DFT results

compound & symmetry & system & method & remark & result & lab value \\
\hline
Ge8 Y3 & No. 71 & (013) surface & DFT (r2SCAN) & - & work function 4.47 eV & - \\
Hf6CN5 & C2/m & - & DFT (r2SCAN) & - & bulk modulus 273 GPa & - \\
N7 Na1 Zr5 & No. 63 & - & DFT (r2SCAN) & - & volume 13.1 Å³ per atom & - \\
Sc10C4O7 & P-1 & - & hybrid DFT (HSE06) & - & calculated band gap 1.04 eV & - \\
Co2 Fe1 Si3 & No. 19 & (100) surface & DFT (r2SCAN) & - & work function 4.68 eV & - \\
F5 Rb1 Si1 & No. 14 & (11-2) surface & r2SCAN+rVV10 & - & surface energy 0.26 J/m² & - \\
As3 Bi1 O6 & No. 212 & - & DFT (r2SCAN) & - & bulk modulus 15 GPa & - \\
Ir1 La4 Mg6 Sn6 & No. 229 & (321) surface & DFT (r2SCAN) & - & surface energy 1.02 J/m² & - \\
O2 Ta1 Ti3 & No. 187 & (0001) surface & DFT (r2SCAN) & - & surface energy 1.81 J/m² & - \\
B9 C19 K3 N4 & No. 187 & - & DFT (r2SCAN) & - & density 1.71 g/cm³; energy above competing phases 79 meV/atom; cohesive energy 6.69 eV/atom; states at Fermi level 0.12 per eV per atom & - \\
SrCrO3 & P4/mmm & (001) surface & DFT (r2SCAN) & - & surface energy 0.95 J/m² & - \\
As4 Ge1 Sr2 & No. 122 & neutral Sr monovacancy (V$_{Sr}$) & DFT (r2SCAN) & - & change of the net moment by a vacancy 0.00 μB & - \\
Ag2HgSnTe4 & I-42m & - & hybrid DFT (HSE06) & - & calculated band gap 0.27 eV & - \\
Ag1 In1 S1 Se1 & No. 24 & - & the study of doping limits (r2SCAN+rVV10, against HSE06's band edges) & - & n-type doping limit below the conduction-band bottom -0.11 eV; p-type doping limit above the valence-band top 0.12 eV & - \\
Bi2 Cu1 Nd1 & No. 129 & - & r2SCAN+rVV10 & - & bulk modulus 69 GPa & - \\
orthorhombic CaGeO$_3$ perovskite & - & - & r2SCANh & - & calculated band gap 3.83 eV & - \\
Er1 K1 S2 & No. 166 & (10-14) surface & DFT (r2SCAN) & 4f levels left out & ionization potential 4.99 eV & - \\
In2 Mg24 Se13 Te13 & No. 146 & - & HSEsol & - & energy of formation -1.11 eV per atom & - \\
C40 TaGe$_2$ & - & - & DFT (PBEsol) & - & density 11.42 g/cm³; energy above competing phases -73 meV/atom; states at Fermi level 0.41 per eV per atom & density 11.392 g/cm³ (CrSi2 type, X-ray density) \\
Ni3CdB2 & C2/m & (001) surface, slab: large & DFT (r2SCAN) & - & adsorption energy of H by r2SCAN -0.27 eV; adsorption energy of CH3 by r2SCAN 0.80 eV; adsorption energy of H less that of CH3 by r2SCAN -1.07 eV & - \\
Cs2AgScF6 & Fm-3m & - & r2SCAN+rVV10 & - & volume 17.7 Å³ per atom & - \\
Ag2 Ir3 O9 & No. 197 & - & DFT (r2SCAN) & - & volume 14.0 Å³ per atom & - \\
monoclinic LaTaO4 & P21/c & - & an optimally tuned hybrid (PBE-based, with a spin-orbit correction) & - & calculated excess of the least direct gap over the band gap, by the optimally tuned hybrid 0.11 eV & - \\
C4 Sr1 Ta4 & No. 87 & (100) surface & DFT (PBEsol) & - & work function 3.12 eV & - \\
ZnMnF6 & R-3 & - & r2SCAN+rVV10 & - & shear modulus 37 GPa; Young's modulus 87 GPa & - \\
TaMo2C3 & P63/mmc & - & DFT (r2SCAN) & - & density 10.66 g/cm³; energy above competing phases 54 meV/atom; cohesive energy 7.29 eV/atom; states at Fermi level 0.26 per eV per atom & - \\
As1 Lu1 O1 Zn1 & No. 166 & - & hybrid DFT (HSE06) & - & calculated least direct gap 1.23 eV; calculated band gap with spin-orbit coupling 1.04 eV & - \\
Mg1 Pt1 & No. 123 & - & DFT (r2SCAN) & - & volume 15.4 Å³ per atom & - \\
Hf1 Sc1 & No. 187 & (10-12) surface & DFT (r2SCAN) & - & surface energy 1.69 J/m² & - \\
Ag2 Cd1 Ge1 O4 & No. 121 & - & DFT (r2SCAN) & - & net moment 0.00 μB per atom & - \\
C16 Cs1 Hf8 S12 Ti16 & No. 187 & - & DFT (r2SCAN) & - & volume 15.3 Å³ per atom & - \\
K1 O4 Te2 Ti5 & No. 123 & - & DFT (PBEsol) & - & net moment 0.00 μB per atom & - \\